First-principles data

According to r²SCAN, Ag4SrY3 (space group P4/mmm) has a reflectance at a wavelength of 450 nm of 37 %, a reflectance at a wavelength of 550 nm of 36 %, a reflectance at a wavelength of 633 nm of 45 % and a reflectance at a wavelength of 650 nm of 49 %.